Computed values

crystal; space group; system; theory; remark; result
Pd2Si; P-62m; free-standing 0.56 nm thick (10-10) film, 7 atomic layers, both faces Pd-terminated and cut 0.34 Å above the next Si layer, 300 K, current along [1-210]; PBEsol + non-self-consistent spin-orbit coupling on rescaled r²SCAN geometries; not checked against measurements; "ballistic-limit G/W (chemical potential shift Δμ = -0.2 eV) 3.35 G₀/nm; ballistic-limit G/W (chemical potential shift Δμ = -0.1 eV) 2.97 G₀/nm; ballistic-limit G/W (chemical potential shift Δμ = +0.1 eV) 2.05 G₀/nm; ballistic-limit G/W (chemical potential shift Δμ = +0.2 eV) 2.07 G₀/nm"
hydroxylated monoclinic ZrO₂(1̄11) facet bearing 4.5 bridging OH groups per square nanometer; -; "reaction O-H* + Hf(NMe2)4 → O-Hf(NMe2)3* + HNMe2 (Hf(NMe2)4 = tetrakis(dimethylamido)hafnium) at a full inhibitor layer of butanal (bound by butanal + H* → C4H9O*; 3.0 per nm²), less one molecule per cell,, 1.33 nm² supercell"; HSE06-D3(BJ)//r²SCAN+rVV10; "not checked against measurements; an unconfirmed saddle"; "ΔE‡ relative to the separated reactants -1.79 eV; transition-state energy relative to the adsorbed state 0.43 eV; ΔE_TS, inhibited minus uninhibited surface, each at its best site 0.92 eV"
N_O in amorphous In-Ga-Zn-O (In:Ga:Zn = 1:2:1); -; at an O site with original Ga–O bond lengths of 1.88, 1.93 and 1.98 Å, E_F at the CBM, referenced to ½N₂ and ½O₂; DFT (r2SCAN); "a learned potential made the glass; not checked against measurements, and a related check on crystals missed; one site in one model; includes a lasting rearrangement of the glass"; charged-state formation energy (q = -1) 3.69 eV
Si(100)-2×1 saturated with one NH₂ and one H per dimer (NH₂ groups aligned on one side of the row); -; band of the bend of SiH bonded to three Si (4 modes per cell) at the reacting site after the step N-H* + MoO2Cl2 → N-MoO2Cl* + HCl, cell area 1.2 nm²; r²SCAN+rVV10; the product may have lower forms; "mean harmonic wavenumber weighted by IR intensity 614 cm-1; harmonic wavenumber after deuteration (H → D) 455 cm-1"
low-density non-crystalline InGaZnO₄ (mass density 4.75 g/cm³); -; "In atom (bonded to 4 O and 1 H; to 5 O without the defect; 1.81 Å from the defect) at interstitial H (charge -1; as H on metal; nearest metals Zn at 1.7 Å, In at 1.8 Å, Zn at 2.9 Å, In at 3.2 Å and Ga at 3.3 Å)"; HSE06 on r²SCAN geometries; "such values missed their lab check, which had only other elements; a learned potential made the glass; usually not the lowest form at this charge"; quadrupole coupling constant C_Q of ¹¹⁵In 242 MHz
pristine (101) facet of anatase TiO₂; -; "etch step (*Cl)2(*O)(*OH)TiCl2 → the surface without it + TiCl4(g) (TiCl4 leaving; once the site has reacted with 4 HCl), 1.16 nm² surface cell"; ωB97M-V//r²SCAN+rVV10; "not checked against measurements; the saddle covers only part of the step; the saddle may be that of another motion"; "barrier height 1.23 eV; reverse barrier height referenced to the adsorbed products 0.08 eV; overall activation energy with desorption included, taken as the largest climb from any state to a later one 1.86 eV"
3C-carborundum; -; chlorine atom occupying a carbon lattice site, 3C polytype, charge +2, spin 1/2, about Td symmetry, nucleus: Si with 3 C at 1.82 Å and 1 Cl at 2.31 Å, with the most spin, mean of 4 alike; r²SCAN on HSE06 geometries; the cell is far too small for this state; N↑ − N↓ in the atom's Voronoi cell 0.054 electrons
gas-phase reaction PbEt2 → PbEt + Et; -; -; ωB97M-V//PBE0-D3(BJ); -; "bond dissociation energy at 298 K (as an enthalpy) 161.5 kJ/mol; Δ_rG (298 K, 1 bar) 108 kJ/mol; Δ_rG (500 K, 1 bar) 69 kJ/mol; Δ_rG (700 K, 1 bar) 30 kJ/mol"
gas-phase reaction Ir(C5Me5)(C2H4)2 → Ir(C5Me5)(C2H4) + C2H4; -; -; ωB97M(2)//PBE0-D3(BJ); not checked against measurements; bond dissociation energy at 298 K (as an enthalpy) 210.3 kJ/mol
regular Al-O bond near the interface of Al2O3 on Ga-terminated GaAs(001); -; 1.2 Å into the amorphous Al2O3 from interface 1, the upper cation-terminated (001) face of GaAs against Al2O3, total charge 0, reaction: Al-O + HF → Al-F + H-O; hybrid DFT (HSE06); "one path at one site in one model; the bonds that change differ from those named; may include a change elsewhere in the stack; not checked against measurements"; backward barrier 1.57 eV
bcc tungsten (001) junction containing 8.3 nitrogen atoms per square nanometre at the interface; -; stack given from the bottom upwards, close-packed rows aligned; DFT (r2SCAN); an idealized interface; "mean Bader charge of the interlayer's N atoms -1.51 e; shortest N–W interatomic distance 1.91 Å"
Ti-doped m-Hf₀.₅Zr₀.₅O₂ (P21/c), 12.5 cat% Ti; -; epitaxial constraint: polar phase (111), biaxial strain 0%, orientation of lowest energy for this phase, 1 SQS, Hf₁₄Zr₁₄Ti₄O₆₄; r²SCAN+rVV10; the monoclinic phase is strongly distorted; "ECN of O 3.1; average length of bonds to O 2.097 Å"
amorphous oxide of In and Zn in the atomic ratio 2:1; -; "O atom (bonded to 3 In; 2.88 Å from the defect) at interstitial H (charge +1; as a hydroxyl; nearest metals In at 2.4 Å, In at 2.7 Å, In at 2.8 Å, In at 2.9 Å and In at 3.3 Å)"; HSE06 on r²SCAN geometries; "such values missed their lab check; a learned potential made the glass"; ¹⁷O quadrupolar coupling constant C_Q 4.12 MHz
single layer of MoS₂ in which 8.6 S per nm² have been exchanged for Cl; -; reaction S(surface) + HCl(g) + 1/2 H2(g) → Cl(surface) + H2S(g), 1.40 nm² surface cell; RPBE//r²SCAN+rVV10; "not checked against measurements; a rebuilt layer, which a real surface needn't reach"; "coverage-averaged reaction energy, 0 → this coverage 1.35 eV; interval-averaged reaction energy (coverage from 5.7/nm² to the current coverage) 0.71 eV"
hydroxylated α-Al2O3(0001), with 15.3 bridging OH per nm²; -; "band of the antisymmetric Si-C stretch of CH3 bonded to Si (mixed with the rock of CH3 bonded to Si; 2 modes per cell) at the reacting site after the step O-H* + SiMe3Cl → O-SiMe3* + HCl, 1.4 nm² cell"; r²SCAN+rVV10; "not checked against measurements; the product may have lower forms"; infrared intensity per cell for polarization perpendicular to the surface 0.2 km/mol
tetragonal (P42/nmc) Hf0.5Zr0.5O2 with N on 3.12% of the anion sites and compensating vacancies on 1.56% of the O sites; -; clamped to the polar phase's (001) plane at 0% biaxial strain, in its own lowest orientation, one quasi-random Hf16Zr16O61N2 cell; r²SCAN+rVV10; "not checked against measurements; the tetragonal cell is distorted, and is tetragonal only on average"; "short lattice constant of the pseudocubic cell 5.042 Å; middle pseudocubic lattice parameter 5.082 Å; largest of the three pseudocubic cell lengths 5.247 Å"
a 5-layer stack of WSe2 in AbA BaB AbA BaB AbA stacking; -; sites lettered from the bottom, anions in capitals; DFT (LDA); not checked against measurements; "vacuum-aligned VBM (upper-side vacuum) -5.071 eV; conduction band edge E_c relative to the vacuum level on the upper side -4.133 eV"
amorphous SiCN:H with a hydrogen content of 21 at.% (simulation cell Si₄₆N₃₂C₂₆H₂₈); -; one Ar atom; rev-vdW-DF2 on r²SCAN+rVV10 geometries; "not checked against measurements; the glass is a bond-switching model"; "median percolation barrier for permeation through 5 glass cells, each measured from the free gas 2.79 eV; median percolation barrier for diffusion through 5 glass cells, each measured from its deepest site 2.60 eV"
gaseous AlBr3(PMe3); -; name: tribromo(trimethylphosphine)aluminium; ωB97M-V without VV10//ωB97X-D3(BJ); not checked against measurements; mean static electronic polarizability ⟨α⟩ 22.5 Å^3
Ir₄Si₅; P2₁/m; r²SCAN geometry, b < a < c setting; HSE06 + Boltzmann transport with a constant mean free path; not checked against measurements; "orbital MR (B ⊥ I, Bλ = 100 T nm, three-axis average) 1.1 %; orbital MR (B ⊥ I, Bλ = 1000 T nm, three-axis average) 34 %; longitudinal orbital magnetoresistance Δρ/ρ at Bℓ = 100 T nm, averaged over three axes 0.25 %; longitudinal orbital magnetoresistance Δρ/ρ at Bℓ = 1000 T nm, averaged over three axes 7.1 %"
gaseous NI2⁻; -; triplet, in loosely held pieces, anion of: nitrogen diiodide; r²SCAN-D4//ωB97X-D3(BJ); -; E_el(S = 0) − E_el(S = 1) 0.47 eV
beta-MoSi2; P6222; N on Si's site; r²SCAN with HSE06 band edges; "a further charge may be stable; this method missed its lab check"; highest stable defect charge state 0.00 e
Cu₂SnTe₃; Imm2; r2SCAN-relaxed structure, a < c < b; PBEsol + Boltzmann transport with a constant mean free path; "the same calculation in r2SCAN missed its lab check; without dispersion, so weakly bound layers or chains may lie too far apart; it has a gap, or nearly one, in some functional, so may be no metal; so anisotropic that a polycrystal's value can lie far from the mean"; "Hall carrier concentration n_H at 295 K (from the magnitude of the mean R_H) 0.519 ×10²² cm⁻³; Hall mobility μ_H at 295 K per nanometer of mean free path 0.867 cm²/Vs"
reaction WOF4(g) + 5/3 Si3H8(g) → WSi2(s) + 2 SiF2(g) + SiO(g) + 20/3 H2(g); -; -; ωB97M-V with measured sublimation enthalpies and rev-vdW-DF2's formation energy of the solid; this method missed its lab check; ΔH(298 K) of reaction -1.70 eV
an O vacancy near the interface of amorphous HfO2 on amorphous In3GaZn2O8; -; 0.1 Å into the amorphous HfO2 from interface 1, total charge +1, reaction: H in the O vacancy → the vacancy + H on a nearby anion; HSE06 + transition-state theory with a kT/h prefactor; "one path at one site in one model; not checked against measurements"; "log10(k_forward [s⁻¹]), ZPE included, at 125 °C -3.4; log10(k_forward [s⁻¹]), ZPE included, at 400 °C 3.5"
Lu₄NiGa₁₂; Im3̄m; after r2SCAN structural relaxation; DFT-PBEsol; -; ρλ at constant λ 33.1 ×10⁻¹⁶ Ω m²
the reaction HCHO* → HCO* + H* on Si-terminated C54-TiSi2(111); -; -; RPBE//rev-vdW-DF2; -; "transition-state energy relative to the adsorbed reactant 1.05 eV; transition-state energy relative to the gas-phase reactant 0.24 eV"
amorphous SiO₂ with an areal fluorine density of 4.1 atoms/nm²; -; "etch step (*O)SiF3 + H2O(g) → *OH + SiF3(OH)(g) (H2O breaking the last Si-O back bond; once the site has reacted with 1 HF), Si site, reactant r(Si-F) = 1.56, 1.57, 1.57 Å and r(Si-O) = 1.61 Å, rupture of the 1.61 Å bond, A_cell = 1.45 nm²"; HSE06-D3(BJ)//r²SCAN+rVV10 with a CCSD(T) cluster correction; "r2SCAN+rVV10 missed its lab check on barriers; one patch of a glass that a learned potential made; one site of one small amorphous model; the surface is metastable, as it has a lower form"; "ΔE‡ relative to the adsorbed reactants 1.11 eV; saddle-point energy relative to the separated-reactant asymptote 0.84 eV; reverse activation barrier with respect to the adsorbed final state 1.32 eV; effective barrier (largest energy rise from an earlier to a later state along the pathway, including desorption) 1.11 eV"
zircon-type hafnium(IV) silicate; -; boron atom occupying a silicon lattice site, charge +1, spin 1, about C2v symmetry, nucleus: B with 4 O at 1.41 to 1.55 Å, part of the defect, 1.55 Å from the atom with the most spin; hybrid DFT (HSE06); "a lower, rearranged state exists; in a test radical the isotropic part was over 25% off the all-electron value"; "¹¹B isotropic HFCC -19.0 MHz; b(¹¹B) (A∥ = a + 2b) -1.28 MHz"
NH₂/H-terminated AlN(101̄0) (one NH₂ per surface Al, one H per surface N); -; "reaction N-AlMe2* + NH2 → N-AlMe(CH2)* + NH3 (hydrogen abstraction by a radical; following N-H* + AlMe3 → N-AlMe2* + CH4; the grafted Al is bonded to one N and one NH2 of the surface), 0.93 nm² supercell"; r²SCAN+rVV10; -; "highest occupied level of the slab relative to the vacuum level before the reaction -5.53 eV; energy of the slab's lowest unoccupied state relative to the vacuum level before reaction -1.35 eV; change in the supercell dipole moment along the outward surface normal from the pre-reaction surface to the TS 0.10 e Å"
C₂H₅(ads) → CH₃CH(ads) + H(ads) on the Ru(101̄5) surface; -; -; rev-vdW-DF2; -; "TS C···H distance (bond cleavage) 1.61 Å; modulus of the imaginary harmonic frequency of the transition structure on a rigid slab 826 cm-1; q_Bader(ads) at the TS -0.30 e; ZPE(TS) − ZPE(reactant state) -0.10 eV"
the reactant complex of the gas-phase oxidative addition Ni(CO)3 + HI → NiHI(CO)3; -; singlet; PBE0-D3(BJ)//ωB97X-D3(BJ) (ωB97X-V for some structures); not checked against measurements; ΔH(298 K) relative to separated reactants -30.8 kJ/mol